Simulation summary

rMS-RPBEl gives cubic Sc2Ni6B [Fm-3m] (remark: doubtful: it includes the strain energy of another functional's geometry) a ΔEf of -0.47 eV atom⁻¹.